Formula, Symmetry, System, Functional, Remark, Isotropic ²⁷Al hyperfine coupling a [MHz], Axial ²⁷Al hyperfine coupling b (A∥ = a + 2b) [MHz]
α-alumina, -, "V_Al center, charge 0, spin 3/2, about C3 symmetry, nucleus: Al with 6 O at 1.85 to 1.97 Å, 4.0 Å from the atom with the most spin, mean of 3 alike", PBEsol on HSE06 geometries, the ground state is unsure; the isotropic part lacks core polarization, 1.57, 0.70
wurtzite AlN, P63mc, "O on N's site next to a vacancy of Al, charge +1, spin 3/2, about Cs symmetry, nucleus: Al with 4 N at 1.88 to 1.90 Å, 1.9 Å from the atom with the most spin, mean of 2 alike", r2SCAN on HSE06 geometries, a state with opposed spins is lower; the ground state is unsure; the isotropic part lacks core polarization, -9.24, 0.37
hexagonal lanthanum oxide, -, "Al_La center, charge -1, spin 1/2, about Cs symmetry, nucleus: Al with 4 O at 1.79 to 1.81 Å, part of the defect, 3.92 Å from the atom with the most spin", r2SCAN on HSE06 geometries, the cell is far too small for this state; the isotropic part lacks core polarization, 14.7, 0.41